DFT results

Formula & Symmetry & Case & Method & Remark & Result \\
\hline
Sc2AgSi2 & P4/mbm & - & r²SCAN & - & energy of formation -0.68 eV/atom \\
Mg2Pt & I4/mcm & - & LDA & doubtful & density of states within about 0.2 eV of the Fermi level 0.239 states/eV per atom \\
NbPd2Cu & P4/mmm & - & PET-OMat-S (machine-learned potential) & without LO-TO splitting & top optical phonon 198 cm-1 \\
HfTiN2S & I4mm & - & GGA-PBEsol & without LO-TO splitting & top optical phonon 675 cm-1 \\
ordered Mg0.75Zn0.25O & Pmmm & +2.4% biaxial strain in the (001) plane & vdW-DF2 & - & computed band gap 2.59 eV \\
BaSrZnAg & F-43m & - & HSE & - & lowest optical phonon at the zone centre (negative if imaginary) 50.30 cm⁻¹ \\
2H-MoTe2 & - & +1.5% uniaxial strain along [1-100] & r2SCAN+rVV10 & - & energy relative to the unstrained cell 1.944 meV/atom; uniaxial stress, positive in tension 1.700 GPa \\
OsP4 & C2221 & - & OFR2 & - & hole mass (harmonic mean over directions) 0.379 m_e \\
CoSi2Al6 & P-62m & on the lattice of CoGa2Al6 & r²SCAN & - & density of states within about 0.2 eV of the Fermi level 0.333 states/eV per atom \\
CoCu2In2 & P3m1 & at 8 GPa & MVS & doubtful & net moment 0.25 μB/atom \\
ordered In0.2Ga0.8P0.6Sb0.4 & R3m & +1.5% biaxial strain in the (0001) plane & r²SCAN & - & lattice constant a 4.178 Å; lattice constant c 50.17 Å; density 4.797 g/cm³; mean distance to the nearest neighbour 2.480 Å; shortest distance from Sb to its first shell of neighbours 2.595 Å; longest distance from Sb to its first shell of neighbours 2.656 Å \\
MgHfO3 & C2/m & - & r²SCAN & - & density 6.639 g/cm³; mean distance to the nearest neighbour 1.994 Å; lattice constant a 11.74 Å; lattice constant b 3.495 Å; lattice constant c 6.179 Å; β of the conventional cell 98.14 ° \\
ordered Cd0.5Zn0.5S0.75Te0.25 & R3m & - & SG4 & - & bulk modulus 58 GPa \\
TaNb2W2Ru & Cmmm & - & r²SCAN & - & density 14.07 g/cm³; mean distance to the nearest neighbour 2.733 Å; lattice constant a 3.208 Å; lattice constant b 4.585 Å; lattice constant c 13.40 Å; mean distance from the Ru site to its 8 nearest neighbours 2.741 Å \\
Mn2CuGe & P4/mmm & - & GGA-PBEsol & - & longitudinal speed of sound in a polycrystal 5.812 km/s; transverse speed of sound in a polycrystal 3.171 km/s; elastic Debye temperature 458.1 K \\
NbP2 & C2/m & +3.6% uniaxial strain along [010], other dimensions held & r2SCAN+rVV10 & - & energy relative to the unstrained cell 16.75 meV/atom; uniaxial stress, positive in tension 8.815 GPa \\